{"compound": "MgTiAuAg", "space_group": "F-43m", "method": "rVV10", "lowest zone-center optical phonon frequency (negative if imaginary) [1/cm]": 87.41}
{"compound": "BiTi₂Sc₂Sb", "space_group": "I4mm", "method": "PET-OMat-S (machine-learned potential)", "lowest zone-center optical phonon frequency (negative if imaginary) [1/cm]": 80.35}
{"compound": "SeF6", "space_group": "Im-3m", "system": "at 8 GPa", "method": "HSE06+D3", "lowest zone-center optical phonon frequency (negative if imaginary) [1/cm]": -109.0}
{"compound": "ScHAt₂", "space_group": "P6₃/mmc", "system": "cell parameters taken from YHAt₂", "method": "PET-MAD-S 1.6+D3(BJ) (machine-learned potential)", "lowest zone-center optical phonon frequency (negative if imaginary) [1/cm]": 10.82}
{"compound": "Zn₂LaMg₂", "space_group": "I4/mmm", "system": "biaxially strained by -2% in the (110) plane", "method": "HSE06 hybrid DFT", "lowest zone-center optical phonon frequency (negative if imaginary) [1/cm]": 94.92}
{"compound": "Al₃ScInSb₅", "space_group": "Imm2", "method": "PET-OMat-S (machine-learned potential)", "lowest zone-center optical phonon frequency (negative if imaginary) [1/cm]": 28.99}
{"compound": "Au3Cu5", "space_group": "Cmmm", "system": "at 6 GPa", "method": "EAM (force field)", "lowest zone-center optical phonon frequency (negative if imaginary) [1/cm]": 55.84}
{"compound": "B2 InPd", "system": "ε = +2.25% along [111], all other strain components zero", "method": "SOGGA", "lowest zone-center optical phonon frequency (negative if imaginary) [1/cm]": 130.2}
{"compound": "WMoNiAl", "space_group": "F-43m", "method": "EAM (force field)", "lowest zone-center optical phonon frequency (negative if imaginary) [1/cm]": 170.4}
{"compound": "Sc3In2Al2N7", "space_group": "R-3m", "system": "+2% biaxial strain in the (0001) plane", "method": "DFT (PBEsol)", "lowest zone-center optical phonon frequency (negative if imaginary) [1/cm]": 71.93}
{"compound": "Al₂LaBaO₆", "space_group": "Fm3̄m", "method": "SevenNet-l3i5 (machine-learned potential)", "lowest zone-center optical phonon frequency (negative if imaginary) [1/cm]": 52.00}
{"compound": "Ti₂BTe", "space_group": "R3̄m", "system": "cell parameters taken from Hf₂BTe", "method": "DFT (PBEsol)", "lowest zone-center optical phonon frequency (negative if imaginary) [1/cm]": 94.19}
{"compound": "NiCaSi", "space_group": "P4/nmm", "method": "PET-OMat-S (machine-learned potential)", "lowest zone-center optical phonon frequency (negative if imaginary) [1/cm]": 80.68}
{"compound": "Ba2SeH2", "space_group": "I4/mmm", "method": "r2SCAN meta-GGA", "lowest zone-center optical phonon frequency (negative if imaginary) [1/cm]": 72.02}
{"compound": "NbS", "space_group": "P6̄m2", "system": "biaxially strained by +1% in the (101̄0) plane", "method": "r2SCAN meta-GGA", "lowest zone-center optical phonon frequency (negative if imaginary) [1/cm]": 340.4}
{"compound": "AlLaSn", "space_group": "P4/nmm", "method": "MACE-MPA-0 (machine-learned potential)", "lowest zone-center optical phonon frequency (negative if imaginary) [1/cm]": 34.12}
{"compound": "CrTi₄", "space_group": "I4/m", "system": "biaxially strained by -1.5% in the (001) plane", "method": "HSE06 hybrid DFT", "lowest zone-center optical phonon frequency (negative if imaginary) [1/cm]": 59.92}
{"compound": "B1 InAs", "system": "under uniaxial strain of -1.5% in the [110] direction", "method": "optB88-vdW", "lowest zone-center optical phonon frequency (negative if imaginary) [1/cm]": 103.9}
{"compound": "SiI₄", "space_group": "I4̄2m", "method": "r2SCAN+D3(BJ)", "lowest zone-center optical phonon frequency (negative if imaginary) [1/cm]": 31.01}
{"compound": "Al₄InSb₅", "space_group": "I4̄m2", "system": "biaxially strained by -2.4% in the (001) plane", "method": "DFT (PBEsol)", "lowest zone-center optical phonon frequency (negative if imaginary) [1/cm]": 36.61}
{"compound": "ZnN6", "space_group": "C2", "system": "-2.4% biaxial strain in the (001) plane", "method": "r2SCAN meta-GGA", "lowest zone-center optical phonon frequency (negative if imaginary) [1/cm]": 40.02, "average high-frequency dielectric constant": 3.002, "direction-averaged n(0)": 1.732}
{"compound": "Ti₂YN₃", "space_group": "I4/mmm", "system": "cell parameters taken from YZr₂N₃", "method": "r2SCAN meta-GGA", "lowest zone-center optical phonon frequency (negative if imaginary) [1/cm]": -94.24}
{"compound": "Hg₂Mg₂SeTe₃", "space_group": "P4̄m2", "method": "PET-OMat-S (machine-learned potential)", "lowest zone-center optical phonon frequency (negative if imaginary) [1/cm]": 20.86}
{"compound": "LaCa₂O₂", "space_group": "R3̄m", "method": "rVV10", "lowest zone-center optical phonon frequency (negative if imaginary) [1/cm]": 101.9}